{"compound": "ZrSiC2", "space_group": "R3m", "system": "N substituting for C (next to 1 Si), under +3.6% of biaxial strain in the (0001) plane (on the ordered crystal's own axes), 1 in 14", "method": "DFT (LDA)", "remark": "doubtful", "net μ_spin per cell [μ_B]": 0.004, "largest local spin magnetic moment μ_spin [μ_B]": 0.001}
{"compound": "trigonal In4Al2PSb5", "space_group": "P3m1", "system": "neutral antisite Al on the In sublattice (Al_In) (site 1 of 4), 36-atom cell, chemical potentials of the pure elements", "method": "PBE+D3(BJ)", "remark": "doubtful: it includes the strain energy of another functional's geometry", "formation energy E_f [eV]": -0.4}